Ag₃Cu in I4/mmm; r2SCAN; resistivity times mean free path, ρλ (in the basal plane): 8.332 10⁻¹⁶ Ω m²; resistivity times mean free path, ρλ (along c): 8.292 10⁻¹⁶ Ω m²
tricopper silicide in I4/mmm; r2SCAN; resistivity times mean free path, ρλ (in the basal plane): 8.838 10⁻¹⁶ Ω m²; resistivity times mean free path, ρλ (along c): 10.10 10⁻¹⁶ Ω m²